Simulation summary

According to r²SCAN+rVV10, Mo$_{3}$Se$_{2}$S$_{4}$ in P-6m2 has an energy above hull (E$_{hull}$) of 20 meV/atom, a cohesive energy (E$_{coh}$) of 4.86 eV/atom and a volumetric mass density of 5.44 g cm⁻³.